Computed values

Crystal	Case	Functional	Remark	Result
bare Cu(111)	tricarbonyl(cycloheptatriene)molybdenum adsorbed, 0.88 nm² cell	transition-state theory on r2SCAN+rVV10	the adsorbed molecule has a nearly broken bond	Arrhenius activation energy of molecular desorption at 250 °C 1.41 eV; lg(A/s⁻¹) for desorption of the undissociated molecule, T = 250 °C 18.4; lg(k_des/s⁻¹), molecular desorption, T = 150 °C 1.6; lg(k_des/s⁻¹), molecular desorption, T = 250 °C 4.9; lg(k_des/s⁻¹), molecular desorption, T = 350 °C 7.0; lg(k_des/s⁻¹), molecular desorption, T = 450 °C 8.5
non-crystalline Si3N4 with 4.3 surface NH2 and 4.3 surface NH per square nanometer	reaction N-H* + MoCl5 → N-MoCl4* + HCl at a full inhibitor layer of 1,2-ethanedithiol (bound by ethanedithiol + NH2* → C2H5S2* + NH3; 3.4 per nm²), less one molecule per cell,, surface cell area 1.16 nm²	optB88-vdW//r2SCAN+rVV10	not checked against measurements; its edge-sharing tetrahedra may be unusually reactive; one patch of a glass that a learned potential made; the reference layer relaxed to a lower form; the slab has a lower form	reaction energy from the separated reactants to the adsorbed products -0.52 eV
metal-insulator-metal stack (amorphous SiO2, Mo(110) electrodes, O excess of 1.8 atoms/nm²)	O atom (bonded to 1 Si at 1.60 Å and 1 Mo at 1.95 Å with an angle of 151°; 2.0 Å into the amorphous SiO2 from the electrode's outer plane) in a stack	LAK ΔSCF on r2SCAN geometries	atoms' shifts narrowly missed their lab check; one small model of the interface; the stack has a lower, rebuilt form; the shift's zero is unsure by a few tenths of an eV	E_B − ⟨E_B⟩ for O 1s (average taken in amorphous SiO2, 3–5.5 Å from the metal) -2.01 eV
β-phase ZrF4(100)	reaction Zr* + 4 F* + Al(CH3)3(g) → Zr vacancy + ZrF3(CH3)(g) + AlF(CH3)2(g) at a top Zr atom (originally bonded to 6 F), 1.54 nm² supercell	RPBE//r2SCAN+rVV10	r2SCAN+rVV10 missed its lab check on which materials etch	overall reaction energy per removed atom 0.91 eV
amorphous In-Ga-Zn-O (In:Ga:Zn = 1:1:4)	O atom (neighbours Zn at 1.92 Å (which has 4 O), Zn at 1.96 Å (4 O), Zn at 1.97 Å (4 O), Zn at 2.03 Å (4 O)), undefected host, quenched structure no. 4	r2SCAN meta-GGA	not checked against measurements; a learned potential made the glass	O 1s XPS binding energy shift (initial-state approximation) referenced to the mean of all O sites in the defect-free film -0.41 eV
Si4O5N2 on (001) silicon	mean line of the regular Si atoms inside the Si in a stack	r2SCAN ΔSCF on HSE06 geometries	one small model of the interface	Si 2p core-level binding energy referenced to the VBM of silicon and calibrated against one experimental peak 99.30 eV
isolated neutral P–Fe atom pair	energetically most favorable electronic state identified	scalar-relativistic r2SCAN	-	HOMO eigenvalue at an interatomic distance of 0.2 Å -4.55 eV; HOMO eigenvalue at an interatomic distance of 0.25 Å -3.31 eV; HOMO eigenvalue at an interatomic distance of 0.3 Å -2.90 eV; HOMO eigenvalue at an interatomic distance of 0.35 Å -2.54 eV; HOMO eigenvalue at an interatomic distance of 0.4 Å -4.06 eV; HOMO eigenvalue at an interatomic distance of 0.45 Å -4.88 eV
dried non-crystalline SiO2 featuring exposed, strained Si sites and free OH groups at an areal density of 1.4 nm⁻²	reaction O-H* + Ge2H6 → O-GeH3* + GeH4, surface cell area 1.45 nm²	ωB97M-V//r2SCAN+rVV10	r2SCAN+rVV10 missed its lab check on barriers; one patch of a glass that a learned potential made; the slab has a lower form	transition-state energy relative to the adsorbed state 2.27 eV; transition-state level, with the zero of energy at the separated reactants 1.68 eV
isolated neutral O–W atom pair	lowest state found, referenced to the free atoms	scalar-relativistic PBE0	not checked against measurements	E_int at R = 0.5 Å 865.4 eV; E_int at R = 0.6 Å 470.9 eV; E_int at R = 0.7 Å 260.1 eV
4H-SiC	interstitial N (N(i)), total magnetic moment 1 μB for q = +2 and 0 μB for q = +1	HSE06 hybrid DFT	such values missed their lab check	photoluminescence linewidth at 0 K for recombination of a conduction-band electron with the defect in charge state +2 0.48 eV
amorphous In-Ga-Zn-O (In:Ga:Zn = 2:1:3)	O atom (bonded to 1 In and 2 Ga at 1.84 to 2.20 Å), undefected host, quenched structure no. 1	HSE06 on r2SCAN geometries	such values missed their lab check; a learned potential made the glass	¹⁷O NMR quadrupolar coupling parameter C_Q 4.03 MHz
OH-terminated α-Al2O3(0001) with a bridging-OH coverage of 15.3 per nm²	reaction O-H* + TaCl5 → O-TaCl4* + HCl (first ligand exchange), 1.37 nm² supercell	transition-state theory on RPBE//r2SCAN+rVV10	r2SCAN+rVV10 missed its lab check on barriers; a lower path may exist	log k (base 10, s⁻¹) relative to an intermediate as the starting state, T = 100 °C 6.3; log k (base 10, s⁻¹) relative to an intermediate as the starting state, T = 200 °C 7.8; log k (base 10, s⁻¹) relative to an intermediate as the starting state, T = 300 °C 8.7